DFT results

tetragonal ordered Cd0.5Zn0.5SiP2 (space group I-4) was studied in r²SCAN shifted to the HSE06 gap, where its n(0) equals 3.03, its high-frequency dielectric constant equals 9.17, its refractive index at 589 nm equals 3.35, its static electronic birefringence equals 0.007, its Δn(589 nm) equals 0.013 and its direct absorption onset at α = 1 μm⁻¹ equals 2.71 eV.

monoclinic Pb9Rb4 (space group P21/m) was studied in r²SCAN shifted to the HSE06 gap, where its n(0) equals 3.91, its high-frequency dielectric constant equals 15.3, its refractive index at 589 nm equals 4.29, its static electronic birefringence equals 0.370, its Δn(589 nm) equals 0.614 and its direct absorption onset at α = 1 μm⁻¹ equals 0.78 eV.